First-principles data

* Al₂In₃Sr₃ (Cmcm, orthorhombic): DFT (r2SCAN) states at the Fermi level 0.28 per eV per atom
* ZrYSi₂ (Amm2, orthorhombic): DFT (r2SCAN) states at the Fermi level 0.38 per eV per atom
* IrNi₄Hf (F4̄3m, cubic): DFT (r2SCAN) states at the Fermi level 0.63 per eV per atom
* BiGaSr₂P (P2₁/m, monoclinic): r2SCAN+rVV10 states at the Fermi level 0.41 per eV per atom
* LaCa₄Sr₂ (P3m1, trigonal): DFT (r2SCAN) states at the Fermi level 0.52 per eV per atom
* ordered Ba₀.₂₅Sr₀.₇₅Ag (Pm, monoclinic): DFT (r2SCAN) states at the Fermi level 0.56 per eV per atom
* O₂RhF₆ (P1̄, triclinic): r2SCAN+rVV10 states at the Fermi level 0.28 per eV per atom
* Ir₂MgLa₂ (C2/c, monoclinic): DFT (r2SCAN) states at the Fermi level 0.39 per eV per atom